Simulation summary

Calculations on intermetallic MgGa (Pmma) with r2SCAN yield an interband part of Im ε(ω) at a photon energy of 0.5 eV of 130, an interband part of Im ε(ω) at a photon energy of 0.75 eV of 66, an interband part of Im ε(ω) at a photon energy of 1 eV of 58, an interband part of Im ε(ω) at a photon energy of 1.25 eV of 25, an interband part of Im ε(ω) at a photon energy of 1.5 eV of 14 and an interband part of Im ε(ω) at a photon energy of 2 eV of 13. Calculations on intermetallic Mg3Pd3Ga2 (Cmcm) with r2SCAN yield an interband part of Im ε(ω) at a photon energy of 3 eV of 9.3 and an interband part of Im ε(ω) at a photon energy of 5 eV of 4.3. Calculations on intermetallic TaNb6Mo (Cmmm) with r2SCAN yield an interband part of Im ε(ω) at a photon energy of 0.5 eV of 79, an interband part of Im ε(ω) at a photon energy of 0.75 eV of 24, an interband part of Im ε(ω) at a photon energy of 1 eV of 13, an interband part of Im ε(ω) at a photon energy of 1.25 eV of 13, an interband part of Im ε(ω) at a photon energy of 1.5 eV of 16 and an interband part of Im ε(ω) at a photon energy of 2 eV of 21. Calculations on MnCoRh2 (P4/mmm) with r2SCAN yield an interband part of Im ε(ω) at a photon energy of 0.5 eV of 44, an interband part of Im ε(ω) at a photon energy of 0.75 eV of 28, an interband part of Im ε(ω) at a photon energy of 1 eV of 25, an interband part of Im ε(ω) at a photon energy of 1.25 eV of 34, an interband part of Im ε(ω) at a photon energy of 1.5 eV of 31 and an interband part of Im ε(ω) at a photon energy of 2 eV of 25. Calculations on intermetallic BaYGa2 (P4/mmm) with r2SCAN yield an interband part of Im ε(ω) at a photon energy of 3 eV of 9.6 and an interband part of Im ε(ω) at a photon energy of 5 eV of 5.5. Calculations on intermetallic Ba2CaAg6 (P6/mmm) with r2SCAN yield an interband part of Im ε(ω) at a photon energy of 3 eV of 5.3 and an interband part of Im ε(ω) at a photon energy of 5 eV of 3.6. With r2SCAN, we obtain for intermetallic Mg3Ru (Pmmn) an interband part of Im ε(ω) at a photon energy of 0.5 eV of 71, an interband part of Im ε(ω) at a photon energy of 0.75 eV of 39, an interband part of Im ε(ω) at a photon energy of 1 eV of 37, an interband part of Im ε(ω) at a photon energy of 1.25 eV of 30, an interband part of Im ε(ω) at a photon energy of 1.5 eV of 26 and an interband part of Im ε(ω) at a photon energy of 2 eV of 21. Calculations on Ti2PtCu2AuZn2 (P-4m2) with r2SCAN yield an interband part of Im ε(ω) at a photon energy of 3 eV of 12 and an interband part of Im ε(ω) at a photon energy of 5 eV of 9.4. Calculations on Mn2Co2RhPtAl2 (P-4m2) with r2SCAN yield an interband part of Im ε(ω) at a photon energy of 0.5 eV of 40, an interband part of Im ε(ω) at a photon energy of 0.75 eV of 20, an interband part of Im ε(ω) at a photon energy of 1 eV of 16, an interband part of Im ε(ω) at a photon energy of 1.25 eV of 14, an interband part of Im ε(ω) at a photon energy of 1.5 eV of 12 and an interband part of Im ε(ω) at a photon energy of 2 eV of 16. Calculations on intermetallic Ti2Rh4Zn3 (P-3m1) with r2SCAN yield an interband part of Im ε(ω) at a photon energy of 0.5 eV of 37, an interband part of Im ε(ω) at a photon energy of 0.75 eV of 23, an interband part of Im ε(ω) at a photon energy of 1 eV of 34, an interband part of Im ε(ω) at a photon energy of 1.25 eV of 36, an interband part of Im ε(ω) at a photon energy of 1.5 eV of 27 and an interband part of Im ε(ω) at a photon energy of 2 eV of 24. With r2SCAN, we obtain for intermetallic ZrZnAl (P6_3/mmc) an interband part of Im ε(ω) at a photon energy of 0.5 eV of 16, an interband part of Im ε(ω) at a photon energy of 0.75 eV of 18, an interband part of Im ε(ω) at a photon energy of 1 eV of 21, an interband part of Im ε(ω) at a photon energy of 1.25 eV of 21, an interband part of Im ε(ω) at a photon energy of 1.5 eV of 20 and an interband part of Im ε(ω) at a photon energy of 2 eV of 18. With r2SCAN, we obtain for AcMgPtZn2 (Imm2) an interband part of Im ε(ω) at a photon energy of 0.5 eV of 77, an interband part of Im ε(ω) at a photon energy of 0.75 eV of 68, an interband part of Im ε(ω) at a photon energy of 1 eV of 46, an interband part of Im ε(ω) at a photon energy of 1.25 eV of 30, an interband part of Im ε(ω) at a photon energy of 1.5 eV of 22 and an interband part of Im ε(ω) at a photon energy of 2 eV of 9.4. With r2SCAN, we obtain for intermetallic SrPdGaAl (R3m) an interband part of Im ε(ω) at a photon energy of 3 eV of 5.1 and an interband part of Im ε(ω) at a photon energy of 5 eV of 5.4. Calculations on Ta2RhSe6 (tantalum rhodium selenide) (C2/m) with r2SCAN+rVV10 yield an interband part of Im ε(ω) at a photon energy of 0.5 eV of 11, an interband part of Im ε(ω) at a photon energy of 0.75 eV of 9.5, an interband part of Im ε(ω) at a photon energy of 1 eV of 6.9, an interband part of Im ε(ω) at a photon energy of 1.25 eV of 4.8, an interband part of Im ε(ω) at a photon energy of 1.5 eV of 5.9 and an interband part of Im ε(ω) at a photon energy of 2 eV of 8.9. Calculations on ordered Sn0.125Ge0.875 (P-43m) with r2SCAN yield an interband part of Im ε(ω) at a photon energy of 3 eV of 17 and an interband part of Im ε(ω) at a photon energy of 5 eV of 12. Calculations on LaPd2P2 (lanthanum palladium phosphide) (P4/nmm) with r2SCAN yield an interband part of Im ε(ω) at a photon energy of 0.5 eV of 50, an interband part of Im ε(ω) at a photon energy of 0.75 eV of 43, an interband part of Im ε(ω) at a photon energy of 1 eV of 37, an interband part of Im ε(ω) at a photon energy of 1.25 eV of 20, an interband part of Im ε(ω) at a photon energy of 1.5 eV of 12 and an interband part of Im ε(ω) at a photon energy of 2 eV of 11. Calculations on intermetallic La9Co2In3 (P-3m1) with r2SCAN yield an interband part of Im ε(ω) at a photon energy of 3 eV of 12 and an interband part of Im ε(ω) at a photon energy of 5 eV of 7.8. Calculations on BaPdPtAu3 (P-6m2) with r2SCAN yield an interband part of Im ε(ω) at a photon energy of 3 eV of 10 and an interband part of Im ε(ω) at a photon energy of 5 eV of 4.6. Calculations on intermetallic Zr2ZnGa3 (Fmmm) with r2SCAN yield an interband part of Im ε(ω) at a photon energy of 3 eV of 18 and an interband part of Im ε(ω) at a photon energy of 5 eV of 14. With r2SCAN, we obtain for HoAuGe (holmium gold germanide) (P6_3mc) an interband part of Im ε(ω) at a photon energy of 3 eV of 13 and an interband part of Im ε(ω) at a photon energy of 5 eV of 9.9. Calculations on HfZrCSb (P6_3mc) with r2SCAN yield an interband part of Im ε(ω) at a photon energy of 0.5 eV of 34, an interband part of Im ε(ω) at a photon energy of 0.75 eV of 35, an interband part of Im ε(ω) at a photon energy of 1 eV of 27, an interband part of Im ε(ω) at a photon energy of 1.25 eV of 23, an interband part of Im ε(ω) at a photon energy of 1.5 eV of 24 and an interband part of Im ε(ω) at a photon energy of 2 eV of 18. With r2SCAN, we obtain for intermetallic PtAg3 (C2/m) an interband part of Im ε(ω) at a photon energy of 3 eV of 9.1 and an interband part of Im ε(ω) at a photon energy of 5 eV of 4.5. Calculations on Y3Ni2Si4 (yttrium nickel silicide) (C2/m) with r2SCAN yield an interband part of Im ε(ω) at a photon energy of 3 eV of 13 and an interband part of Im ε(ω) at a photon energy of 5 eV of 9.6. With r2SCAN, we obtain for CaIr2AlSi (P4/nmm) an interband part of Im ε(ω) at a photon energy of 3 eV of 13 and an interband part of Im ε(ω) at a photon energy of 5 eV of 6.0.